Task: estimate the DFT (PBEsol) result for HfMoN2 [P-6m2, no. 187].
Answer: energy of formation -1.13 eV/atom

Q: What does PET-MAD-S 1.6 (machine-learned potential) give for Cu4Cl3Br [P3m1]?
A: The energy of formation is -0.52 eV/atom.

Q: What does MACE-MPA-0 (machine-learned potential) give for Ba2CdHgO4 [Pmn2_1, no. 31]?
A: The energy of formation is -1.75 eV/atom.

Task: estimate the DFT (PBEsol) result for KLaZr2O6 [Pmm2].
Answer: energy of formation -3.28 eV/atom

Task: estimate the r²SCAN+D3(BJ) result for BAlNSb [Pmc2_1, no. 26] (remark: doubtful: it includes the strain energy of another functional's geometry).
Answer: energy of formation -0.22 eV/atom

Q: What does LAK give for perovskite LaYO3 (relaxed from Pna2_1) (remark: doubtful: it includes the strain energy of another functional's geometry)?
A: The energy of formation is -3.86 eV/atom.

Task: estimate the r²SCAN+SOC result for Nb3AlC2 [P6_3/mmc, no. 194].
Answer: energy of formation -0.68 eV/atom

Task: estimate the r2SCAN meta-GGA result for Cd3GeO4 [Cm] (remark: doubtful: it includes the strain energy of another functional's geometry).
Answer: energy of formation -1.19 eV/atom

Q: What does rVV10 give for Ba2SnGeF8 [P4mm, no. 99]?
A: The energy of formation is -3.22 eV/atom.

Task: estimate the DFT (PBE) result for Hf3FeSi3 [Pnma].
Answer: energy of formation -0.77 eV/atom

Q: What does DFT (PBEsol) give for PtCu3Al6 [Pm, no. 6]?
A: The energy of formation is -0.39 eV/atom.

Q: What does MACE-MPA-0 (machine-learned potential) give for ScAlO3 [R32, no. 155]?
A: The energy of formation is -3.35 eV/atom.

Task: estimate the PBE+U result for K3LuV2O8 [P-3m1].
Answer: energy of formation -2.75 eV/atom

Task: estimate the LAK result for zinc-blende Si0.5Ge0.5.
Answer: energy of formation 0.04 eV/atom

Q: What does DFT (PBEsol) give for NaBi2 [Fd-3m, no. 227]?
A: The energy of formation is -0.14 eV/atom.

Task: estimate the LAK result for FeCo2Pt [P-6m2] (remark: doubtful: it includes the strain energy of another functional's geometry).
Answer: energy of formation -0.03 eV/atom